Computed values

Compound, Symmetry, Case, Functional, Lattice constant a [Å], Lattice constant c [Å], Density [g/cm³], Mean distance to the nearest neighbour [Å], Shortest distance from Ru to its first shell of neighbours [Å], Longest distance from Ru to its first shell of neighbours [Å]
Ru7Co intermetallic, No. 123, uniaxial [001] strain of -0.8%, PBEsol, 5.290, 3.700, 12.29, 2.612, 2.596, 2.694